First-principles data

Q: What does PBEsol on HSE06 geometries give for a Zr-on-Hf substitution neighboring an O vacancy defect in HfO2 (Pca2_1) (charge -1, spin 1/2, on the O site with 4 Hf at a mean 2.18 Å, about C1 symmetry, nucleus: Hf with 6 O at 2.05 to 2.22 Å, 3.22 Å from the atom with the most spin) (remark: the electron may be partly the host's own)?
A: The site spin magnetisation (Voronoi-cell integration) is 0.103 electrons.